First-principles data

AgAu₂Sb (P4/mmm)
functional: DFT-PBEsol
remark: without LO-TO splitting
highest Γ-point phonon frequency: 131 cm⁻¹

Al₂STe₂ (Imm2)
functional: rMGGAC
remark: doubtful
electron band mass: 0.39 m_e

Al₃Mg₂Rh (R-3m), under an applied pressure of 15 GPa
functional: PBEsol+DMFT
maximum PM-phase persistent d-shell moment: 0.000 μ_B
largest instantaneous d-shell moment m_inst: 1.016 μ_B
quasiparticle mass renormalisation: 1.015

Co₂P₂Ti (I4/mmm)
functional: optPBE-vdW
net spin moment: 0.19 μB/atom